Simulation summary

Ag2PbTe3 (Cmc2_1) / DFT (PBEsol) / volume: 33 Å³/atom
TiMo3 (Fm-3m), under 5 GPa pressure / vdW-DF2 / volume: 16 Å³/atom
IrRh3Al12 (Imm2) / CHGNet 0.3.0 (machine-learned potential) / volume: 16 Å³/atom
LaAgSbF (P4/nmm), uniaxial [001] strain of -2% / PET-MAD-S 1.6 (machine-learned potential) / volume: 21 Å³/atom
Y2NiGe3 (P6/mmm), under biaxial strain of -1.5% in the (11-20) plane / r2SCAN meta-GGA / volume: 19 Å³/atom
WCl3Br (C2/m), under 0.5 GPa pressure / MACE-MPA-0+D3(BJ) (machine-learned potential) / volume: 23 Å³/atom
Ag2CuAlTe4 (I-4) / r2SCAN meta-GGA / volume: 29 Å³/atom
CaAg2SnS4 (I222) / DFT (PBEsol) / volume: 23 Å³/atom